double perovskite NiMnSc2O6 by HSE06, on the structure from r2SCAN+U -> high-frequency relative permittivity 5.54
Ca1 In2 O4 in Pnma, orthorhombic by r²SCAN -> high-frequency relative permittivity 4.17, min. optical phonon freq. 63 cm-1, max. Gamma-point phonon frequency (incl. LO/TO splitting) 660 cm-1, reciprocal effective permittivity for polarons (1/ε∞ − 1/ε0) 0.188
O12 Sb2 W3 in P2_1/c, monoclinic by HSE -> high-frequency relative permittivity 3.89, wavenumber of the lowest optical phonon at the Γ point 37 cm-1, max. Gamma-point phonon frequency (incl. LO/TO splitting) 1028 cm-1
Cd1 Mg1 Te2 in P-4m2, tetragonal by HSE -> high-frequency relative permittivity 5.91, wavenumber of the lowest optical phonon at the Γ point 48 cm-1, max. Gamma-point phonon frequency (incl. LO/TO splitting) 279 cm-1